DFT results

reactant complex of the gas-phase protolysis TaH3Cp2 + HI → TaH3CpI + CpH, spin singlet by r2SCAN-D4//ωB97X-D3(BJ) (remark: not checked against measurements) -> enthalpy relative to the separated reactants at 298 K -34.0 kJ mol⁻¹
bare (100) surface of Si₀.₅Ge₀.₅, p(2×2) reconstructed with tilted dimers, etch step (*Ge)2(*SiCl)GeCl → the surface without it + GeCl2(g) (GeCl2 leaving, with its neighbour's Cl; once the site has reacted with 1 Cl2), 1.22 nm² surface cell by HSE06-D3(BJ)//r2SCAN+rVV10 (remark: its k-points omit Γ, so the gap may be too wide; one random arrangement of the alloy; the saddle covers only part of the step; the saddle may be that of another motion) -> calculated E_g of the thin slab at the TS, surface states included 0.93 eV
HfZrO4 (Pc), Si on Hf's site, net spin 0 μB at charge 0 and 1 μB at charge -1, in a metastable form at charge 0 by HSE06 + one-dimensional multiphonon theory (remark: from an extrapolated curve; such values missed their lab check badly, and real capture can be far faster) -> σ_n (direct multiphonon, 300 K, q = 0) 1.5e-18 cm², σ_n (direct multiphonon, 150 K, q = 0) 2.9e-20 cm², σ_n (direct multiphonon, 450 K, q = 0) 9.5e-18 cm², direct multiphonon electron capture coefficient at 300 K for the defect in charge state 0 1.3e-11 cm³/s, thermal activation energy of σ_n near 300 K, electron capture at q = 0 0.13 eV
zirconium(III) nitride (Fm-3m), Os impurity, element-rich limits at μ_i = μ_i(pure element) or where a vacancy formation energy reaches zero, other compounds neglected by optB86b-vdW on r2SCAN geometries (remark: not checked against measurements) -> equilibrium interstitial diffusion activation energy Q in the Zr-rich limit, measured from its lowest-energy site 5.76 eV, equilibrium interstitial diffusion activation energy Q in the N-rich limit, measured from its lowest-energy site 7.58 eV
reaction Ru(EtCp)(dmpd)* + O* → Ru(CH3C(CH)CHC(CH2)CH3)(EtCp)* + OH* on Ru(10-15) precovered with 5.9 O per nm², 1.69 nm² cell, dmpd: 2,4-dimethylpentadienyl by r2SCAN+rVV10//rev-vdW-DF2 (remark: the same calculation in rev-vdW-DF2 missed its lab check on clean surfaces' barriers; the layer rearranges into a higher form than its reference, and a lower one may exist; the barrier may be far too high, as the path may not begin at the reactant's lowest pose; the search may have missed a lower arrangement of the layer) -> energy barrier measured from the isolated adsorbed reactants 1.80 eV
silanol-terminated SiO₂ (α-cristobalite, (101) face) with 4.9 single ≡Si–OH sites per nm², C atom (in C2H6Al; bonded to 3 H and C) of the adsorbed product of the step O-AlEt2* → O-AlHEt* + CH2=CH2 (earlier: AlEt3 monomer binds at O-H and loses Et as C2H6), adsorption density 0.61 nm⁻² by r2SCAN ΔSCF on r2SCAN+rVV10 geometries (remark: not checked against measurements; the product may have lower forms) -> carbon 1s core-electron binding energy shift (ΔCEBE) relative to the C site bonded to 3 H and one C in gaseous Al(C2H5)3 -0.70 eV, initial-state part of the C 1s binding-energy shift relative to C bonded to 3 H and C in gas-phase AlEt3 -0.10 eV, final-state component of the C 1s core-level shift (CLS) vs. C bonded to 3 H and C in gas-phase triethylaluminum -0.60 eV
(2×1)-reconstructed Si(100) surface with each dimer atom capped by a single H, band of the torsion of CH3 bonded to C (mixed with the skeletal bend at N bonded to two C and Hf; 2 modes per cell) at the reacting site after the step Si-H* + Hf(NEt2)4 → Si-Hf(NEt2)3* + HNEt2, cell area 1.2 nm² by GGA-PBEsol (remark: not checked against measurements; the product may have lower forms; less sure, as it couples to atoms that were held; rough, from few k-points) -> infrared band strength per cell, summed over the two in-plane axes 5.1 km/mol
aqueous cleavage of the Si-O bond of SiF-O at a corner of the prism Si6O9, on the edge between its two triangles, whose other corners bear H (a cluster model of SiO2) by HF with H3O⁺, 3 more waters included explicitly, 1 mol dm⁻³ etchant with its components already associated, proceeds associatively by LC-ωPBE-D3(BJ)/SMD//B3LYP-D4 (remark: this method missed its lab check; the change with temperature is unreliable) -> log10(k_Eyring/s⁻¹) per bond at 80 °C with 1 mol/L pre-associated etchant 1.1